diamond cubic Si (space group Fd-3m), Ga on Si's site next to interstitial C, charge 0, spin 1/2, about C2v symmetry, nucleus: Si with 4 Si at 2.34 to 2.36 Å, 5.25 Å from the atom with the most spin, mean of 4 alike
functional: PBEsol on HSE06 geometries
remark: the isotropic part lacks core polarization
isotropic HFCC of ²⁹Si: -13.8 MHz
A_dip(²⁹Si) (A∥ = A_iso + 2A_dip): -1.39 MHz